Computed values

## CoTeSe (space group Pmn21)
r2SCAN results
maximum local magnetic moment: 1.16 μ_B
saturation magnetisation μ_0M_s: 0.20 T
magnitude of the spin polarization at the Fermi level: 100 %
E(lowest non-FM order) − E(FM): 82 meV per magnetic atom

## high-temperature barium germanate
PBE results
mean atomic volume: 18 Å³ per atom